{"formula": "IrBi4", "sg": "I41/a", "xc": "r2SCAN+rVV10", "theoretical band gap with spin-orbit coupling [eV]": 0.00}
{"formula": "YMgCu", "sg": "C2/m", "xc": "r²SCAN", "shear modulus [GPa]": 20.0, "Young's modulus [GPa]": 53.8, "Poisson ratio": 0.35, "density [g/cm³]": 4.50, "hydrostatic bulk modulus [GPa]": 58.7, "universal anisotropy index": 5.2}
{"formula": "B4TeO8", "sg": "C2/c", "xc": "r²SCAN", "theoretical least direct gap [eV]": 4.64, "theoretical band gap with spin-orbit coupling [eV]": 4.46}
{"formula": "MgCuAu4Zn2", "sg": "R-3m", "xc": "r²SCAN", "mean interband ε2 from 800 to 2500 nm": 29}
{"formula": "Mn4Cu2Ga2N", "sg": "P4/mmm", "xc": "r²SCAN", "energy of formation [eV per atom]": -0.27}
{"formula": "SrZn2AlGe", "sg": "Imm2", "xc": "r²SCAN", "volume [Å³ per atom]": 20.1}
{"formula": "YbAl2Cl8", "sg": "I41/acd", "xc": "r2SCAN with spin–orbit coupling", "valence spin splitting [meV]": 0.00, "valence spin splitting coefficient α [eV Å]": 0.00, "conduction spin splitting [meV]": 0.00, "conduction spin splitting coefficient α [eV Å]": 0.00}
{"formula": "TiV5", "sg": "Cmmm", "xc": "r²SCAN", "electrons per atom (filled shells, Ti 3d)": 3.0, "band centre from the Fermi level (filled shells, Ti 3d) [eV]": -1.55, "electrons per atom (filled shells, V 3d)": 4.0, "band centre from the Fermi level (filled shells, V 3d) [eV]": -1.57}
{"formula": "ZrNi4Sn", "sg": "F-43m", "xc": "r²SCAN", "states at the Fermi level [per eV per atom]": 0.83}
{"formula": "LuScCCl2", "sg": "P3m1", "xc": "r2SCAN+rVV10 shifted to the HSE06 gap", "refractive index at 589 nm (across c)": 3.29, "refractive index at 589 nm (along c)": 2.60}
{"formula": "Sr8PtIn2", "sg": "C2/m", "xc": "r²SCAN", "theoretical band gap with spin-orbit coupling [eV]": 0.00}
{"formula": "TiTa4W3", "sg": "Pmmm", "xc": "r²SCAN", "unscreened plasma energy of free electrons [eV]": 5.83, "least unscreened plasma energy over polarisations [eV]": 4.73, "lowest plasmon [eV]": 14.76, "plasmonic quality −ε1/ε2 at 633 nm": 0.15, "sunlight absorbed by an opaque piece [%]": 36, "daylight through a 10 nm film [%]": 28}